Calculated properties

Within PBE0-D3(BJ)//ωB97X-D3(BJ), dissociative ionization of gaseous FeBr2(CO)2 by electron impact to give FeBr2(CO) + CO⁺ + 2 e⁻ (remark: not checked against measurements) is found to have a thermochemical threshold energy at 0 K of 14.62 eV.